DFT results

crystal; space group; system; method; remark; substitution energy E_sub [eV]
SrCuSF; P4/nmm; As substituting for S, 1 in 8; PET-OMat-S (machine-learned potential); -; 1.5
V2MoSe6; P-1; Ta substituting for Mo, 1 in 4; PET-OMAD-S (machine-learned potential); doubtful: it includes the strain energy of another functional's geometry; -0.4
CrIrGa2; Fm-3m; Si substituting for Ga, 1 in 16; DFT-PBEsol; -; 0.0
Ca4Al6O13; I-43m; Ag substituting for Ca, 1 in 8; AM05; doubtful: it includes the strain energy of another functional's geometry; 7.5
triclinic Hf2 Nb1 Te8 Ti1; P1, No. 1; tellurium-site phosphorus (site 8 of 8), sublattice concentration 1/16; rev-vdW-DF2; -; 0.2
C11b Cr₂Al; -; chromium-site iridium, sublattice concentration 1/18; DFT-HSE06; -; -2.4
rhombohedral H1 Rb1 S1; R3m, No. 160; rubidium-site potassium, sublattice concentration 1/12; DFT-HSE06; doubtful: it includes the strain energy of another functional's geometry; 0.0
orthorhombic Ni4 Si4 V3; Immm, No. 71; silicon-site germanium (8-fold site), sublattice concentration 1/12; DFT-HSE06; doubtful: it includes the strain energy of another functional's geometry; -1.4
orthorhombic Ge2 Si1 Sn1; Amm2, No. 38; silicon-site antimony, sublattice concentration 1/8; r²SCAN+rVV10; doubtful; 0.6
orthorhombic C7 Ge1 Si8; Pmm2, No. 25; carbon-site nitrogen (site 2 of 5), sublattice concentration 1/14; r²SCAN+D3(BJ)-ATM; -; 0.0
orthorhombic Cd2 O3 Zn1; Imm2, No. 44; cadmium-site gallium, sublattice concentration 1/10; DFT-r2SCAN; -; -2.1
Hf2TiInC; P2/m; Pb substituting for In, 1 in 6; DFT-PBEsol; doubtful: it relaxed to a cell whose proportions differ from the given one's by over 8%; 0.6